DFT results

Crystal & Symmetry & Method & Electron band mass [m₀] \\
\hline
monoclinic Ba$_2$NbO$_6$Tl & C2/m, No. 12 & r2SCAN & 0.33 \\